| Crystal | System | Theory | Remark | Result |
|---|---|---|---|---|
| CH3CHCH_ad → CH3CCH_ad + H_ad on PtSi (011) (Si-terminated, axes b < a < c) | - | harmonic transition-state theory on rev-vdW-DF2 | this method missed its lab check on barriers | lg(k_fwd/s⁻¹) at 200 °C -1.9; lg(k_fwd/s⁻¹) at 300 °C 0.5; lg(k_fwd/s⁻¹) at 400 °C 2.2; log10 of the site-normalized backward rate constant in s⁻¹ at unit coverages, 300 °C 0.1 |
| Al(CH3)3Cl(a) → Al(CH3)3(a) + Cl(a) on the Al-terminated (100) face of RuAl | - | harmonic transition-state theory on optB88-vdW//rev-vdW-DF2 | the same calculation in rev-vdW-DF2 missed its lab check on barriers; an adsorbate has partly split | lg(k_fwd/s⁻¹) at 200 °C 12.4; lg(k_fwd/s⁻¹) at 300 °C 12.4; lg(k_fwd/s⁻¹) at 400 °C 12.4 |
| elementary step Mo(NH)Cl2* → Mo(NH)Cl* + Cl* on β-Mo2N(001) (Mo/N termination) | - | harmonic transition-state theory on r2SCAN+rVV10//rev-vdW-DF2 | the same calculation in rev-vdW-DF2 missed its lab check on barriers | lg(k_fwd/s⁻¹) at 200 °C 12.4; lg(k_fwd/s⁻¹) at 300 °C 12.4; lg(k_fwd/s⁻¹) at 400 °C 12.4; log10 of the site-normalized backward rate constant in s⁻¹ at unit coverages, 300 °C 9.4 |
| the reaction (CH3)2NNH2* → N(CH3)2* + NH2* on Rh(111) precovered with 6.0 N per nm² | 1.01 nm² cell | harmonic transition-state theory on rev-vdW-DF2 | this method missed its lab check on clean surfaces' barriers; the layer has a lower arrangement that the search missed; the layer rearranges into a higher form than its reference, and a lower one may exist | lg(k_fwd/s⁻¹) at 200 °C 7.9; lg(k_fwd/s⁻¹) at 300 °C 9.0; lg(k_fwd/s⁻¹) at 400 °C 9.9; log10 of the site-normalized backward rate constant in s⁻¹ at unit coverages, 300 °C 5.1 |
| the reaction MoOCl4* + Si* → MoOCl3* + SiCl* on Mo(321) | - | harmonic transition-state theory on rev-vdW-DF2 | this method missed its lab check on barriers; close to its periodic image, so may depend on the cell's size; only an estimate, as no saddle converged; further bonds break past the saddle | log10 of the forward rate coefficient in s⁻¹ per surface site at 200 °C, for unit coverages of the reactants 9.8; log10 of the forward rate coefficient in s⁻¹ per surface site at 300 °C, for unit coverages of the reactants 10.2; log10 of the forward rate coefficient in s⁻¹ per surface site at 400 °C, for unit coverages of the reactants 10.6; log10 of the site-normalized backward rate constant in s⁻¹ at unit coverages, 300 °C 7.4 |
| elementary step SiClI2* → SiI2* + Cl* at the Ni/Si-terminated (111) surface of NiSi | - | harmonic transition-state theory on RPBE//rev-vdW-DF2 | - | lg(k_fwd/s⁻¹) at 200 °C 10.3; lg(k_fwd/s⁻¹) at 300 °C 10.7; lg(k_fwd/s⁻¹) at 400 °C 11.0 |
| dissociation step *Ni(C2H5)Cl → *NiCl + *C2H5 on the (110) facet of NiAl terminated by both Al and Ni | - | harmonic transition-state theory on rev-vdW-DF2 | this method missed its lab check on barriers | lg(k_fwd/s⁻¹) at 200 °C 5.3; lg(k_fwd/s⁻¹) at 300 °C 6.5; lg(k_fwd/s⁻¹) at 400 °C 7.3; log10 of the site-normalized backward rate constant in s⁻¹ at unit coverages, 300 °C 10.6 |
| elementary step Al(C2H5)Br2* → Al(C2H5)Br* + Br* at the Al/Sc-terminated (111) surface of Al3Sc | - | harmonic transition-state theory on RPBE//rev-vdW-DF2 | - | lg(k_fwd/s⁻¹) at 200 °C 11.5; lg(k_fwd/s⁻¹) at 300 °C 11.7; lg(k_fwd/s⁻¹) at 400 °C 11.8; log10 of the site-normalized backward rate constant in s⁻¹ at unit coverages, 300 °C 9.5; log10 of the fraction of gas-phase collisions with the surface that lead to reaction at 300 °C 0.0 |
| reaction Ta((CH3)3CN)(N(CH3)2)2(NH3)* → Ta((CH3)3CN)(N(CH3)2)2* + NH3* on N-terminated ε-TaN(10-11) | - | harmonic transition-state theory on r2SCAN+rVV10//rev-vdW-DF2 | the same calculation in rev-vdW-DF2 missed its lab check on barriers | lg(k_fwd/s⁻¹) at 200 °C 10.3; lg(k_fwd/s⁻¹) at 300 °C 10.9; lg(k_fwd/s⁻¹) at 400 °C 11.4; log10 of the site-normalized backward rate constant in s⁻¹ at unit coverages, 300 °C -3.8 |
| dissociation step *CHNH → *CH + *NH on the (111) facet of Cu | - | harmonic transition-state theory on optB88-vdW//rev-vdW-DF2 | the same calculation in rev-vdW-DF2 missed its lab check on barriers | lg(k_fwd/s⁻¹) at 200 °C -3.7; lg(k_fwd/s⁻¹) at 300 °C -0.9; lg(k_fwd/s⁻¹) at 400 °C 1.1; log10 of the site-normalized backward rate constant in s⁻¹ at unit coverages, 300 °C 6.3 |
| HBr* → Br* + H* on Al-terminated Al3Ta(110) | - | harmonic transition-state theory on rev-vdW-DF2 | this method missed its lab check on barriers | lg(k_fwd/s⁻¹) at 200 °C 12.4; lg(k_fwd/s⁻¹) at 300 °C 12.4; lg(k_fwd/s⁻¹) at 400 °C 12.4; log10 of the fraction of gas-phase collisions with the surface that lead to reaction at 300 °C 0.0 |
| step SiIN(C(CH3)(NCH(CH3)2))(CH(CH3)2)(ad) → SiN(C(CH3)(NCH(CH3)2))(CH(CH3)2)(ad) + I(ad) at the Ni-terminated (100) face of δ-phase Ni2Si (axis convention b < a < c) | - | harmonic transition-state theory on optB88-vdW//rev-vdW-DF2 | the same calculation in rev-vdW-DF2 missed its lab check on barriers; the barrier may be too low, as DFT didn't follow the whole path | lg(k_fwd/s⁻¹) at 200 °C 12.0; lg(k_fwd/s⁻¹) at 300 °C 12.0; lg(k_fwd/s⁻¹) at 400 °C 12.1 |